Calculations on a complex of F on the O site and the O vacancy in hexagonal lanthanum(III) oxide [P-3m1] (charge -1, spin 1, on the O site with 6 La at a mean 2.73 Å and the O site with 4 La at a mean 2.39 Å, about Cs symmetry, nucleus: La with 6 O at 2.41 to 3.04 Å, with the most spin) with HSE06 (remark: hardly checked against measurements for such a metal; the orbital term is left out, and may be large; the isotropic part lacks core polarization) yield an A_iso(¹³⁹La) of 149 MHz and a b(¹³⁹La) (A∥ = a_iso + 2b) of 6.64 MHz.